compound, system, method, remark, minimum Si–Si bond length [Å], upper end of the Si–Si bond-length range [Å], Si–Hf bond length to the adsorbate [Å]
"Si(100)-p(2×2) (clean, buckled dimers)", "surface Si atom (bonded to 4 Si, and to Hf of the adsorbate; 1.5 Å below the adsorbate-free surface's top heavy atom) beside the adsorbed product of the step HfCp(NMe2)3 → Hf(C5H5)(NMe2)2* + NMe2*, surface coverage 0.85 nm⁻²", r2SCAN+rVV10, the product may have lower forms, 2.36, 2.39, 3.25